| Compound | Symmetry | Case | Method | Result |
|---|---|---|---|---|
| monoclinic HfMo$_3$N$_4$ | P2/m | +4.5% shear strain between [001] and [010] | r²SCAN | mean distance to the nearest neighbour 2.158 Å; shortest distance from Mo to its first shell of neighbours 2.154 Å; longest distance from Mo to its first shell of neighbours 2.257 Å |
| rutile TiO$_2$ | - | +2% uniaxial strain along [001], other dimensions held | PBE | mean distance to the nearest neighbour 1.980 Å; shortest distance from Ti to its first shell of neighbours 1.980 Å; longest distance from Ti to its first shell of neighbours 2.009 Å |
| HfZr2NbO8 | P-4m2 | +1.5% biaxial strain in the (001) plane, other dimensions held | PBE | mean distance to the nearest neighbour 2.078 Å; shortest distance from Zr to its first shell of neighbours 2.087 Å; longest distance from Zr to its first shell of neighbours 2.089 Å |
| orthorhombic IrAgCuIn | Pmmm | -2.25% biaxial strain in the (001) plane, other dimensions held | r²SCAN | mean distance to the nearest neighbour 2.685 Å; shortest distance from Ir to its first shell of neighbours 2.685 Å; longest distance from Ir to its first shell of neighbours 2.835 Å |
| orthorhombic Mg$_3$Hf$_2$O$_7$ | Cmc2$_1$ | on the lattice of Mg3Ti2O7 | PBEsol | mean distance to the nearest neighbour 1.959 Å; mean distance from the Hf site to its 6 nearest neighbours 2.032 Å |
| tetragonal VO$_2$ | P4$_2$/mnm | on the lattice of NbO2 | PBE | mean distance to the nearest neighbour 1.944 Å; mean distance from the V site to its 6 nearest neighbours 2.037 Å |
| tetragonal SiTi | I$\bar{4}$m2 | on the lattice of SiSn | PBE | mean distance to the nearest neighbour 2.782 Å; mean distance from the Ti site to its 6 nearest neighbours 2.874 Å |
| cubic YN | Fm$\bar{3}$m | on the lattice of LaN | PBE | mean distance to the nearest neighbour 2.655 Å; mean distance from the Y site to its 6 nearest neighbours 2.655 Å |